GAM predicts that silicon-site niobium in copper(II) metasilicate (CuSiO3) in Pmma, no. 51 (doped with 12.5% niobium) (remark: not the ground state) has a net μ_spin per cell of 6.999 μ_B and a maximum site-projected spin moment of 0.569 μ_B.
HSE predicts that a neutral oxygen vacancy defect in strontium titanium trioxide (SrTiO3) in R-3c, no. 167 (40-site supercell, all Δμ = 0 relative to the elemental phases) (remark: doubtful: it includes the strain energy of another functional's geometry) has an E_f of 5.88 eV.
GGA-PBEsol gives silicon-site gallium (5-fold site) in La2VIr4Si3 in P-4m2, no. 115 (substitution level 1/9) (remark: doubtful: it relaxed to a cell whose proportions differ from the given one's by over 8%) a ΔE_sub of 1.05 eV.
EAM (force field) predicts that CoPt5Ni6 in Immm, no. 71 has an average volume per atom of 12.3 Å³/atom.
HSE gives nitrogen-site arsenic (next to 1 Mo and 5 Ta) in Ta3MoN4 in P2/m, no. 10 (substitution level 1/16) (remark: doubtful: it includes the strain energy of another functional's geometry) a ΔE_sub of 4.48 eV.
GGA-PBEsol predicts that Sc3CuAg2Se6 in P-31m has an average volume per atom of 20.1 Å³/atom.
r²SCAN gives Sc4Rh2AuCu(10-10) surface in R-3m, no. 166 (6.6 Å thick film) a vacuum work function of 3.42 eV.
r2SCAN+rVV10 predicts that titanium-site rhenium in 1T-titanium(IV) selenide (doped with 11.1% rhenium) has a near-Fermi-level density of states (DOS, window half-width ≈ 0.4 eV) of 0.286 states/eV per atom and a degree of spin polarisation around E_F of -3.10 %.
r²SCAN gives cobalt-site beryllium in B20 cobalt monosilicide in P213, no. 198 (substitution level 1/16) a cell length a of 4.387 Å, a mean distance between the dopant and its 13 nearest neighbours of 2.508 Å and a per-atom volume change ΔV/V_0 of 0.284 %.
r²SCAN predicts that a neutral aluminum vacancy defect (site 1 of 9) in Pt5NiAl9 in P3m1, no. 156 (45-site supercell, all Δμ = 0 relative to the elemental phases) has an E_f of 2.38 eV.
rev-vdW-DF2 gives a neutral Al vacancy in Ti2RuAl3 in P63/mmc (36-atom cell, from the pure elements) (remark: doubtful: it includes the strain energy of another functional's geometry) an E_f of 2.14 eV.
MACE-MPA-0 (machine-learned potential) predicts that Ag substituting for Zn in ZnInPS in R3m (1 in 7) has a ΔE_sub of 0.92 eV.
r2SCAN+D4 gives Bi substituting for Te in Cd3S2Te in Fdd2 (1 in 4) a net μ_spin per cell of 1 μ_B and a maximum site-projected spin moment of 0.299 μ_B.
MACE-MPA-0+D3(BJ) (machine-learned potential) gives K2HgCl4(001) surface in C2/m, no. 12 (13.8 Å thick film) an E_surf of 0.19 J m-2.
RS-DDH predicts that oxygen-site nitrogen in Ba2TiSnO6 in Fm-3m, no. 225 (substitution level 1/24) has a net μ_spin per cell of 1 μ_B and a maximum site-projected spin moment of 0.582 μ_B.
HSE predicts that a neutral vanadium antisite on the niobium site in NbV4In in F-43m, no. 216 (24-site supercell) has a near-Fermi-level density of states (DOS, window half-width ≈ 0.4 eV) of 0.898 states/eV per atom.